formula & symmetry & system & method & remark & result \\
\hline
rhombohedral Al3GaO6 & R-3, #148 & (0001) in-plane biaxial strain of -2% & DFT (PBEsol) & - & strain normal to the (0001) plane 1.168 % \\
chalcopyrite copper gallium selenide & - & uniaxially strained by +2% along [110] & DFT (PBEsol) & - & mean transverse strain -0.602 % \\
CuIn2 & I4/mmm & - & RPBE & doubtful: it includes the strain energy of another functional's geometry & energy of formation 0.14 eV/atom \\
HfZrS2Se2 & - & two-dimensional structure & DFT (PBEsol) & - & ionization energy 5.81 eV \\